{"formula": "Fr2RbH3", "sg": "No. 139", "case": "biaxially strained by -3% in the (100) plane, cell otherwise fixed", "xc": "PET-MAD-S 1.6 (machine-learned potential)", "energy difference ΔE with respect to the unstrained lattice [meV/atom]": 6.494, "mean biaxial stress (tension positive) [GPa]": -1.214}
{"formula": "ZnO", "sg": "P63mc", "case": "-1% biaxial strain in the (11-20) plane", "xc": "PET-MAD-S 1.6 (machine-learned potential)", "energy difference ΔE with respect to the unstrained lattice [meV/atom]": 1.266, "mean biaxial stress (tension positive) [GPa]": -1.724}
{"formula": "WPt2Cu", "sg": "No. 123", "case": "+1.5% (100) biaxial strain", "xc": "EAM (force field)", "energy difference ΔE with respect to the unstrained lattice [meV/atom]": 5.962, "mean biaxial stress (tension positive) [GPa]": 4.265}
{"formula": "AlB2P3", "sg": "No. 156", "case": "[0001] axis strained uniaxially by -1.5%", "xc": "PBEsol", "energy difference ΔE with respect to the unstrained lattice [meV/atom]": 3.132, "axial stress under uniaxial loading (tensile positive) [GPa]": -4.699}
{"formula": "Sn7C", "sg": "No. 215", "case": "+4.5% shear deformation between [001] and [110]", "xc": "PET-MAD-S 1.6 (machine-learned potential)", "energy difference ΔE with respect to the unstrained lattice [meV/atom]": 5.039, "shear stress [GPa]": 1.187}
{"formula": "PdAgO2", "sg": "No. 47", "case": "biaxially strained by +2% in the (001) plane, cell otherwise fixed", "xc": "MACE-MPA-0 (machine-learned potential)", "energy difference ΔE with respect to the unstrained lattice [meV/atom]": 7.685, "mean biaxial stress (tension positive) [GPa]": 4.179}
{"formula": "Li2AlIrO4", "sg": "No. 10", "case": "+1% (100) biaxial strain", "xc": "vdW-DF-cx", "energy difference ΔE with respect to the unstrained lattice [meV/atom]": 2.119, "mean biaxial stress (tension positive) [GPa]": 3.742}
{"formula": "Li2MgZnN2", "sg": "R3m", "case": "+3% shear strain between [11-20] and [1-100]", "xc": "rMS-RPBEl", "energy difference ΔE with respect to the unstrained lattice [meV/atom]": 2.421, "shear stress [GPa]": 2.483}
{"formula": "CdZn4O5", "sg": "R3m", "case": "+2% biaxial strain in the (0001) plane", "xc": "PBEsol", "energy difference ΔE with respect to the unstrained lattice [meV/atom]": 6.090, "mean biaxial stress (tension positive) [GPa]": 3.856}
{"formula": "InGa3N4", "sg": "No. 38", "case": "-1% (001) biaxial strain", "xc": "PBEsol", "energy difference ΔE with respect to the unstrained lattice [meV/atom]": 1.942, "mean biaxial stress (tension positive) [GPa]": -2.230}
{"formula": "TiFeNiAl", "sg": "F-43m", "case": "+1.5% biaxial strain in the (001) plane", "xc": "EAM (force field)", "energy difference ΔE with respect to the unstrained lattice [meV/atom]": 1.123, "mean biaxial stress (tension positive) [GPa]": 0.920}
{"formula": "LaCuSnS3", "sg": "No. 11", "case": "+1% (001) biaxial strain", "xc": "r²SCAN", "remark": "doubtful: it relaxed to a cell whose proportions differ from the given one's by over 8%", "energy difference ΔE with respect to the unstrained lattice [meV/atom]": 0.546, "mean biaxial stress (tension positive) [GPa]": 0.345}
{"formula": "Pd3Ag", "sg": "Pm-3m", "case": "-2.25% biaxial strain in the (001) plane, other dimensions held", "xc": "EAM (force field)", "energy difference ΔE with respect to the unstrained lattice [meV/atom]": 18.90, "mean biaxial stress (tension positive) [GPa]": -9.477}
{"formula": "rhombohedral BN", "case": "+3% [11-20] uniaxial strain, lateral dimensions fixed", "xc": "rev-vdW-DF2", "energy difference ΔE with respect to the unstrained lattice [meV/atom]": 20.73, "axial stress under uniaxial loading (tensile positive) [GPa]": 24.66}
{"formula": "AuAgCl6", "sg": "No. 148", "case": "biaxially strained by -1.5% in the (0001) plane, cell otherwise fixed", "xc": "r²SCAN", "energy difference ΔE with respect to the unstrained lattice [meV/atom]": 1.423, "mean biaxial stress (tension positive) [GPa]": -0.661}
{"formula": "Mg2Al2Te4Se", "sg": "No. 164", "case": "[1-100] axis strained uniaxially by +1%", "xc": "HSE06+D3", "remark": "doubtful: the cell may not be fully relaxed", "energy difference ΔE with respect to the unstrained lattice [meV/atom]": 0.833, "axial stress under uniaxial loading (tensile positive) [GPa]": 0.587}
{"formula": "delafossite CuAlO2", "sg": "R-3m", "case": "+2% uniaxial strain along [0001]", "xc": "AM05", "energy difference ΔE with respect to the unstrained lattice [meV/atom]": 6.068, "axial stress under uniaxial loading (tensile positive) [GPa]": 10.09}
{"formula": "Mo2CrS2Se4", "sg": "No. 156", "case": "-1% (0001) biaxial strain", "xc": "LDA", "remark": "not the ground state; doubtful", "energy difference ΔE with respect to the unstrained lattice [meV/atom]": 2.904, "mean biaxial stress (tension positive) [GPa]": -2.555}
{"formula": "Be2Sn2P3As", "sg": "No. 5", "case": "-2.4% (001) biaxial strain", "xc": "SevenNet-0+D3(BJ) (machine-learned potential)", "energy difference ΔE with respect to the unstrained lattice [meV/atom]": 7.022, "mean biaxial stress (tension positive) [GPa]": -2.322}
{"formula": "SiSn", "sg": "No. 186", "case": "+2% (0001) biaxial strain", "xc": "PBEsol", "energy difference ΔE with respect to the unstrained lattice [meV/atom]": 9.009, "mean biaxial stress (tension positive) [GPa]": 2.522}
{"formula": "BaHfV2O8", "sg": "No. 164", "case": "+2% (10-10) biaxial strain", "xc": "PBEsol", "energy difference ΔE with respect to the unstrained lattice [meV/atom]": 3.898, "mean biaxial stress (tension positive) [GPa]": 1.824}
{"formula": "famatinite Cu3SbS4", "case": "[100] axis strained uniaxially by +2%", "xc": "HSE06", "energy difference ΔE with respect to the unstrained lattice [meV/atom]": 1.249, "axial stress under uniaxial loading (tensile positive) [GPa]": 1.028}
{"formula": "Cu", "sg": "Fm-3m", "case": "+1% uniaxial strain along [001]", "xc": "MEAM (force field)", "energy difference ΔE with respect to the unstrained lattice [meV/atom]": 0.268, "axial stress under uniaxial loading (tensile positive) [GPa]": 0.741}
{"formula": "BeZnTe2", "sg": "Pmn21", "case": "+2.4% uniaxial strain along [001]", "xc": "PBEsol", "energy difference ΔE with respect to the unstrained lattice [meV/atom]": 2.598, "axial stress under uniaxial loading (tensile positive) [GPa]": 1.428}